Calculated properties

According to r2SCAN, at 0 K, by one route, Na3YF6 (trisodium yttrium hexafluoride) (P-1, No. 2) has a P_s of 0.0 μC cm⁻².

At the r2SCAN+rVV10, at 0 K, by one route level, Sn2MnF6 (Fmm2, No. 42) shows a P_s of 54.3 μC cm⁻².

At the r2SCAN, at 0 K, by one route level, GaLiSi2O6 (C2, No. 5) shows a P_s of 0.9 μC cm⁻².